With MACE-MPA-0 (machine-learned potential), we obtain for Pd3Sn (Pm-3m) (with the lattice vectors of CoPd3) a bulk modulus of 274 GPa.
Calculations on HgZnSe2 (P3m1) with PBEsol yield a bulk modulus of 56 GPa.
Calculations on Mo2N3Ta (P-6m2) with PET-OMat-S (machine-learned potential) yield a bulk modulus of 337 GPa.
With MACE-MPA-0 (machine-learned potential), we obtain for BiMnNSn (P3m1) (remark: not the ground state; doubtful: it relaxed to a cell whose proportions differ from the given one's by over 8%) a bulk modulus of 39 GPa.